DFT results

HSE03 predicts that TiMnIrRu (P42/mmc, No. 131) has a D(E) averaged from about 0.4 eV below to about 0.4 eV above EF of 0.403 states/eV per atom, a spin polarization P close to the Fermi level of 73.14 % and a largest local spin magnetic moment μ_spin of 4.062 Bohr magnetons.
DFT-PBEsol predicts that AcCd2BiO6 (R3, No. 146) (R3 configuration, 71% heteroatomic pairs) has a V/N of 15.2 Å^3/atom.
DFT-r2SCAN gives Sc4CoRu3C8 (I-42m, No. 121) (3 GPa) an a-axis length of 4.917 Å, a c of 14.65 Å, a mass density of 5.983 g/cm³, a mean nearest-neighbor separation of 1.766 Å, a shortest Ru–neighbor distance in the first coordination shell of 2.109 Å and a distance from Ru to its farthest first-shell neighbor of 2.205 Å.
PET-OMat-S (machine-learned potential) predicts that LaNiRuGe2 (P4/nmm) has a bulk modulus B0 of 115 GPa.
PBEsol+DMFT gives HfTiGe (P4/nmm, No. 129) (+2% isotropic strain within the (110) plane) a max. long-lived d moment (PM state) of 0.289 Bohr magnetons, a largest equal-time local magnetic moment of any d shell of 1.658 Bohr magnetons and a mass enhancement m*/m of 1.230.
DFT (LDA) gives PdS (P63/mmc, No. 194) (+1% isotropic strain within the (0001) plane) a D(E) averaged from about 0.2 eV below to about 0.2 eV above EF of 0.499 states/eV per atom, a ΔE vs. the undeformed cell of 1.550 meV/atom and a ⟨σ∥⟩ (tension positive) of 1.883 GPa.
DFT-HSE06 gives Tl2YBiS4 (Imma) (remark: doubtful: it includes the strain energy of another functional's geometry) a ΔHf of -0.87 eV atom⁻¹.
DFT-HSE06 gives BaAl2TiO6 (P21/c) (at 2.5 GPa) a calculated E_gap of 4.68 eV.